Formula & Space group & Theory & Result & measured \\
\hline
W₇V₂ & P3̄m1 & r²SCAN & interband ε2 (3 eV) 20; interband ε2 (5 eV) 25 & - \\
CuPd₄Sb & Cmmm & r²SCAN & mean interband ε2 from 800 to 2500 nm 26 & - \\
CoMnMg & P4mm & r²SCAN & nearest neighbours (Mn–Co) 2.46 Å; nearest neighbours (Mg–Co) 2.62 Å; nearest neighbours (Mg–Mn) 2.82 Å & - \\
InCe₃S₆ & P2₁2₁2 & r²SCAN & energy above hull 0.0 meV/atom; cohesive energy 5.22 eV/atom; density 5.16 g/cm³ & density 5.18 g/cm³ (La3InS6 type, directly measured density) \\
InPt₂S₃ & P3̄m1 & r²SCAN & interband ε2 (0.5 eV) 46; interband ε2 (0.75 eV) 44; interband ε2 (1 eV) 29; interband ε2 (1.25 eV) 17; interband ε2 (1.5 eV) 12; interband ε2 (2 eV) 8.1 & - \\
CrMnFe2 & P4mm & r²SCAN & field gradient Vzz (Cr) -0.79 ×10²¹ V/m²; field gradient's asymmetry (Cr) 0.00; quadrupole coupling size (Cr) 2.88 MHz; highest NQR line (Cr) 1.44 MHz; field gradient Vzz (Mn) -0.87 ×10²¹ V/m²; field gradient's asymmetry (Mn) 0.00 & - \\
RaB₁₂H₁₂ & P31c & r²SCAN & energy above hull 0.0 meV/atom; cohesive energy 4.55 eV/atom; density 2.12 g/cm³; formation energy with spin-orbit coupling -0.394 eV/atom & - \\
B2H6 & P21/c & r2SCAN+rVV10 & mean Bader basin volume (B) 3.5 Å³; mean Bader basin volume (H) 10.5 Å³ & - \\
TaNb2Sb & Ama2 & r²SCAN & shear modulus 90.0 GPa; Young's modulus 233 GPa; Poisson ratio 0.29; density 11 g/cm³; hydrostatic bulk modulus 187 GPa; universal anisotropy index 0.32 & - \\
KMn5Se8 & C2/m & r²SCAN & nearest neighbours (Mn–Se) 2.53 Å; nearest neighbours (K–Se) 3.47 Å & - \\
TbDySi2O7 & C2 & r²SCAN & electrons per atom (filled shells, O 2p) 5.1; band centre from the valence band top (filled shells, O 2p) -2.17 eV & - \\
NiSmP & P6₃/mmc & r²SCAN & reflectance (450 nm) 29 %; reflectance (550 nm) 33 %; reflectance (633 nm) 46 %; reflectance (650 nm) 49 % & - \\